Calculated properties

Compound & Case & Method & Remark & Result \\
\hline
amorphous Ta2O5 with 4.7 OH per nm² & reaction [C4H9S]* + Hf(NMe2)4 → NMe2* + [C4H9S]Hf(NMe2)3 (Hf(NMe2)4 = tetrakis(dimethylamido)hafnium) at a full inhibitor layer of butanethiol (bound by BuSH + OH* → C4H9S* + H2O; 3.1 per nm²), 1.27 nm² cell & rev-vdW-DF2//r2SCAN+rVV10 & not checked against measurements; one patch of a glass that a learned potential made; the slab has a lower form & ΔE, separated reactants → separated products -0.07 eV \\
wurtzite GaN with Zn on 8.33% of the cation sites and Zr on 8.33% of the cation sites & (0001) film at 0% biaxial strain, one quasi-random Ga40Zn4Zr4N48 cell, single domain & LDA & not checked against measurements & piezoelectric tensor element e33 1.27 C/m²; piezoelectric tensor element e31 -0.55 C/m²; piezoelectric tensor element e15 -0.32 C/m²; e31,f piezoelectric coefficient of a substrate-clamped film -0.97 C/m² \\
In₂O₃ in the amorphous phase & O atom (bonded to 4 In at 2.14 to 2.32 Å), pristine, quenched model 3 & r2SCAN & such values missed their lab check; a learned potential made the glass & ¹⁷O NMR quadrupolar coupling parameter C_Q -1.99 MHz; asymmetry parameter of the nuclear quadrupole interaction 0.64 \\
holes self-trapped as a peroxide in the +2 charge state in amorphous indium zinc oxide (In:Zn atomic ratio 1:2) & on atoms within a few Å of an O site at the top of the valence band, originally bonded to Zn at 1.93 Å, Zn at 1.97 Å, Zn at 2.00 Å, Zn at 2.03 Å, Fermi level at the conduction band minimum, against the perfect film & DD-PBE0 & a learned potential made the glass; not checked against measurements, and a related check on crystals missed; one site in one model & formation energy of the defect in the +2 charge state 3.94 eV \\
intermediate in the aqueous cleavage of the Si-O bond of SiH(OH)2-OSiH3 (a cluster model of hydrogen silsesquioxane) by F⁻ & 3 further explicit waters, etchant at 1 mol/L, associative path; at this point: adduct & ωB97M-V/SMD//B3LYP-D4 & - & Wiberg bond index (WBI) for the Si-O bond to the departing group 0.53; intrinsic atomic orbital partial charge on the central silicon atom 1.68 e; partial charge on the leaving oxygen from intrinsic atomic orbital analysis -1.03 e; Wiberg bond index of the newly formed Si–F bond 0.45 \\
gaseous AlMe(NH3) & name: ammine(methyl)aluminium & ωB97M-V//ωB97X-D3(BJ) & - & Al 3s character of the orbital vacated on vertical ionization 44 %; Al 3p character of the orbital vacated on vertical ionization 26 %; C 2p character of the orbital vacated on vertical ionization 15 %; H 1s character of the orbital vacated on vertical ionization 4 %; portion of the vertically ionised orbital falling outside the shells occupied in the free atoms 5 %; root-mean-square radius of the orbital emptied on vertical ionisation 1.9 angstrom \\
gas-phase ion-pair formation e⁻ + WOCl4(SMe2) → WOCl4⁻ + Me2S⁺ + e⁻ & - & PBE0-D3(BJ)//ωB97X-D3(BJ) & not checked against measurements & thermodynamic energy threshold E_thr at 0 K 5.62 eV \\
aqueous conversion of [MoO2(HPO4)(OH)(H2O)2]⁻ (distorted octahedral, singlet, ligand bound by 1 phosphoryl O, protonated at phosphoryl O) to [MoO2(HPO4)(OH)]⁻ (trigonal bipyramidal, singlet, ligand bound by 2 phosphoryl O, protonated at phosphoryl O) & balanced by liquid water; ligand, in any protonation state: phosphate & PBE0-D3(BJ)/SMD//B3LYP-D4 with no outer waters & not checked against measurements & ΔG⦵ at 25 °C -17.5 kJ/mol \\